Simulation summary

At the PBEsol+SOC level, the Al4 Co1 Ni2 Pt1 (110) surface (P4mm) (4.1 Å thick) (remark: doubtful: it includes the strain energy of another functional's geometry) shows a surface energy of 1.92 J/m². According to MACE-MPA-0 (machine-learned potential), the Hf1 Si2 Ti2 (100) surface (P4/mbm) (10.3 Å thick) has a surface energy of 2.28 J/m². According to SevenNet-l3i5 (machine-learned potential), the (001) surface of LaIrIn2 (Cmcm) (4.1 Å film) has a surface energy of 0.85 J/m². According to PET-OMat-S (machine-learned potential), the Bi1 O3 V1 (100) surface (Pnma) (11.2 Å thick) has a surface energy of 0.85 J/m².